{"compound": "polar Pca2₁ Hf0.5Zr0.5O2 with cation-site fractions of 6.25% Y and 6.25% Ta", "system": "(001) film at 0% biaxial strain, one quasi-random Hf14Zr14Y2Ta2O64 cell, single domain, axis 1 the long one and 3 along the polarization as counted from fluorite", "method": "PBEsol", "remark": "not checked against measurements", "stiffness coefficient C11 [GPa]": 367, "stiffness coefficient C22 [GPa]": 381, "stiffness coefficient C33 [GPa]": 369, "stiffness coefficient C23 [GPa]": 128, "stiffness coefficient C13 [GPa]": 114, "stiffness coefficient C12 [GPa]": 146}
{"compound": "wurtzite ZnO with Cd on 25% of the cation sites", "system": "(0001) film at +2% biaxial strain, one quasi-random Zn36Cd12O48 cell", "method": "r2SCAN+rVV10", "average Bader charge per Zn atom [e]": 1.29, "average Bader charge per Cd atom [e]": 1.21, "average Bader charge per O atom [e]": -1.27}
{"compound": "nickel monoaluminide (NiAl)", "space_group": "No. 221", "system": "interstitial O atom (O(i)), most stable site with zero-point energy, O next to 2 Al and 4 Ni, O taken from O2 gas", "method": "r²SCAN", "remark": "not checked against measurements", "solution energy E_sol including zero-point energy [eV]": -0.52}
{"compound": "tantalum nitride (TaN)", "space_group": "No. 189", "system": "interstitial O atom (O(i)), most stable site, O next to 4 Ta and 6 N", "method": "r²SCAN", "lowest of the three local vibrational mode energies of O (host atoms fixed) [meV]": 82, "intermediate ħω of the three localized O modes in a rigid host lattice [meV]": 83, "highest O vibrational frequency ħω in the rigid-lattice approximation [meV]": 85}
{"compound": "bimolecular gas-phase insertion step SiH2 + SiCl(CH3)3 → CH3SiH2SiCl(CH3)CH3", "method": "PW6B95-D3(BJ)//ωB97X-D3(BJ)", "298 K reaction enthalpy [kJ mol⁻¹]": -218.4}
{"compound": "bare Ru(0001)", "system": "reaction [C6H13S]* + HfCp(NMe2)3 → NMe2* + [C6H13S]Hf(C5H5)(NMe2)2 (HfCp(NMe2)3 = (cyclopentadienyl)tris(dimethylamido)hafnium) at a full inhibitor layer of hexanethiol (bound by HexSH → C6H13S* + ½ H2; 5.7 per nm²), 1.57 nm² cell", "method": "optB88-vdW//r2SCAN+rVV10", "remark": "not checked against measurements; from a constrained structure, not a true saddle", "ΔE_TS (vs. separated reactants) [eV]": 9.20, "activation energy E_a referenced to the adsorbed state [eV]": 9.85}
{"compound": "gas-phase reaction Y(NEtMe)3 + NH3 → Y(NH2)(NEtMe)2 + HNEtMe", "method": "PBE0-D3(BJ)", "magnitude of the imaginary frequency at the transition state [cm⁻¹]": 1274, "transition-state N-H bond length (bond being broken) [Å]": 1.288, "transition-state Y-N bond length (bond being broken) [Å]": 2.340, "R_TS(N-H) for bond formation [Å]": 1.355, "R_TS(Y-N) for bond formation [Å]": 2.370}
{"compound": "zincblende gallium arsenide", "system": "K-for-Ga substitution (K(Ga)), charge -2, K relaxed off the site", "method": "PBEsol (partly with r2SCAN force constants) + T-matrix", "remark": "not checked against measurements; the defect's scattering is probably a little low; a weak resonance can come from the cell's size; from a small supercell, whose images affect the defect strongly; rough, as an atom is too loosely held to be harmonic", "resonant frequency of phonon–defect scattering [THz]": 1.0}
{"compound": "aqueous [RuF(H2O)5]²⁺", "system": "octahedral, doublet", "method": "B3LYP-D4/C-PCM with no outer waters", "highest harmonic frequency [cm⁻¹]": 3784}
{"compound": "a-InZnO (In:Zn = 2:1)", "system": "O atom (bonded to 4 In at 2.10 to 2.20 Å), defect-free, quenched sample 1", "method": "r2SCAN with semicore states", "remark": "such values missed their lab check; a learned potential made the glass", "C_Q (e²qQ/h) of ¹⁷O [MHz]": -2.29}
{"compound": "Pt monomer on bare GaN(10-10)", "method": "transition-state theory on PBEsol with r2SCAN+rVV10's prefactor", "remark": "the same calculation in r2SCAN+rVV10 missed its lab check on barriers", "per-path rate constant for hopping in the lowest-barrier direction at 25 °C [s⁻¹]": 0.12, "per-path rate constant for hopping in the lowest-barrier direction at 100 °C [s⁻¹]": 58, "per-path rate constant for hopping in the lowest-barrier direction at 250 °C [s⁻¹]": 67000, "per-path rate constant for hopping in the lowest-barrier direction at 400 °C [s⁻¹]": 3.4e+06}
{"compound": "Si0.5Ge0.5(100)-(2×1), with one H on each dimer atom", "system": "etch step (*Ge)(*GeH)(*Si)SiH + HF(g) → (*Ge)(*GeH)(*Si)SiF + H2(g) (HF replacing H), at a site where one Si atom starts bonded to H at 1.49, Si at 2.36, Ge at 2.40, Ge at 2.45 Å, 1.22 nm² cell", "method": "RPBE//r2SCAN+rVV10", "remark": "not checked against measurements; one random arrangement of the alloy", "adsorption energy of the unreacted molecule (negative = exothermic) [eV]": 0.04, "reaction energy ΔE = E(separated products) − E(separated reactants) [eV]": -0.87, "E(adsorbed products) − E(separated reactants) [eV]": -0.84, "product desorption energy [eV]": -0.03}
{"compound": "bare CoSi2(111), ending in a Si-Co-Si trilayer", "system": "reaction BuSH → C4H8* + HS* + H* (in which further bonds part too; BuSH = butanethiol), 1.10 nm² cell", "method": "r2SCAN+rVV10", "remark": "not checked against measurements; other bonds change too", "adsorbed-product state energy with respect to the isolated reactants [eV]": -1.47}
{"compound": "dipolar dissociation (DD) channel e⁻ + CHFBrI → Br⁻ + [CHFI]⁺ + e⁻ (gas phase)", "method": "ωB97M-V//ωB97X-D3(BJ)", "remark": "not checked against measurements", "thermochemical threshold at 0 K [eV]": 7.54}
{"compound": "Mo in place of one Si atom 0.4 Å below the Si-terminated NbSi2(10-12) surface", "method": "rev-vdW-DF2", "remark": "this method missed its lab check on pure metals", "E_sub (Mo replacing Si, solid Mo and Si as references) [eV]": 2.27, "seg. energy (ref. like site at depth 4.1 Å, negative favors this site) [eV]": 0.06}
{"compound": "surface reaction CHCHCH(a) → C2H2(a) + CH(a) on Si-terminated MnP-structured RhSi(011) (axes b < a < c)", "method": "harmonic transition-state theory on RPBE//rev-vdW-DF2", "log₁₀ of the forward rate constant k_f (s⁻¹) at 200 °C": -10.9, "log₁₀ of the forward rate constant k_f (s⁻¹) at 300 °C": -6.7, "log₁₀ of the forward rate constant k_f (s⁻¹) at 400 °C": -3.8, "log₁₀(k_−1/s⁻¹), reverse step, per site with θ = 1 for each reacting adsorbate, T = 300 °C": 3.6}
{"compound": "the gas-phase reaction SiH3(OPh) → SiH2 + phenol", "method": "r2SCAN-D4//PBE0-D3(BJ)", "remark": "not checked against measurements; the saddle lies below the separated products", "one-step activation enthalpy at 298 K [kJ mol⁻¹]": 310.8}
{"compound": "diamond cubic silicon", "system": "substitutional Co atom (Co(Si)), net spin 2 μB at charge -1 and 3 μB at charge -2", "method": "HSE06 + one-dimensional multiphonon theory", "remark": "such values missed their lab check badly, and real capture can be far faster", "direct MPE electron capture cross section at 300 K (initial charge -1) [cm²]": 2.6e-18, "direct MPE electron capture cross section at 150 K (initial charge -1) [cm²]": 7e-19, "direct MPE electron capture cross section at 450 K (initial charge -1) [cm²]": 4.2e-18, "electron capture coefficient C_n at 300 K by direct multiphonon capture, initial charge state -1 [cm³/s]": 5.4e-11, "activation energy of the electron capture cross-section near 300 K, charge state -1 [eV]": 0.04}
{"compound": "layer-ordered Ce-doped m-ZrO2 (P21/c, 12.5% of cations, consecutive cation planes filled in turn normal to the polar phase's a direction)", "system": "stress-free, Zr28Ce4O64 cell", "method": "r2SCAN+rVV10", "average Bader charge per Ce atom [e]": 2.40, "average Bader charge per Zr atom [e]": 2.68, "average Bader charge per O atom [e]": -1.32}
{"compound": "gas-phase dissociative electron attachment e⁻ + SiMe(CF3) → SiMe⁻ + CF3", "method": "PBE0-D3(BJ)//ωB97X-D3(BJ)", "remark": "not checked against measurements", "thermochemical threshold at 0 K [eV]": 2.04}
{"compound": "amorphous Al2O3 with 9.9 HCl nm⁻² adsorbed on the clean surface", "system": "reaction HCl(g) → HCl(surface, split or whole), 1.11 nm² cell", "method": "r2SCAN+rVV10", "remark": "not checked against measurements; a rebuilt layer, which a real surface needn't reach; one patch of a glass that a learned potential made", "integral reaction energy at this coverage, averaged from zero coverage [eV]": -1.12, "average reaction energy from 7.2 per nm² to this coverage [eV]": -0.59}
{"compound": "In-Ga-Zn oxide (amorphous, 1:3:2 metal atomic ratio)", "system": "In atom (bonded to 5 O; to 6 O without the defect; 2.46 Å from the defect) at an O vacancy (charge 0; the missing O was bonded to 3 In and 1 Ga; nearest metals Ga at 1.7 Å, In at 2.2 Å, In at 2.5 Å, In at 2.6 Å and Zn at 3.1 Å)", "method": "r²SCAN", "remark": "such values missed their lab check, which had only other elements; a learned potential made the glass", "¹¹⁵In quadrupole coupling C_Q (eQV_zz/h) [MHz]": 186, "asymmetry parameter η of the electric field gradient tensor": 0.84}
{"compound": "isolated neutral Nb–I diatomic system", "system": "lowest electronic state found, relative to the separate atoms", "method": "scalar-relativistic MP2", "remark": "not checked against measurements", "E_int at R = 0.8 Å [eV]": 626.9, "E_int at R = 0.9 Å [eV]": 399.0, "E_int at R = 1 Å [eV]": 264.3, "E_int at R = 1.1 Å [eV]": 177.8, "E_int at R = 1.2 Å [eV]": 119.9, "E_int at R = 1.3 Å [eV]": 81.41}
{"compound": "4H-SiC", "space_group": "P63mc", "system": "interstitial Ir, net spin 0 μB at charge +3 and 1 μB at charge +2", "method": "HSE06", "remark": "one charge is never the lowest (negative U)", "generalized coordinate change ΔQ, charge states +3/+2 [amu^½ Å]": 1.23, "largest shift in atomic position between the relaxed +3 and +2 charge states [Å]": 0.12}